DFT results

Formula  Space group  Functional  Formation enthalpy [eV per atom]
W3Te  Pm-3n, #223  r2SCAN+SOC  0.91
Mg2AlIn3Se8  R-3m  DFT-HSE06  -0.90